Calculated properties

With HSE06-D3//r2SCAN+rVV10, we obtain for GeCl2 on α-cristobalite SiO2(101) with 4.9 single silanols per nm² (adsorbed without dissociation, 0.61/nm²) (remark: the same calculation in r2SCAN+rVV10 missed its lab check) an electronic adsorption energy ΔE_ads, exothermic negative of -0.98 eV.